DFT results

formula  space group  case  method  remark  E_b of interstitial O to the vacancy (no ZPE, E_b > 0 for attraction) [eV]  trapping energy of interstitial oxygen at the vacancy (positive if trapping is favourable, including r2SCAN zero-point energy) [eV]
VC  Fm3̄m, #225  O at a vacancy trap on the V sublattice, O with 5 V in its coordination shell, host C pushed out of the lattice sites  r²SCAN+rVV10 on rescaled r²SCAN geometries  not checked against measurements; run without spin, though r2SCAN would give the crystal moments; the lone vacancy reconstructs, with host C displaced off the lattice sites  3.84  3.83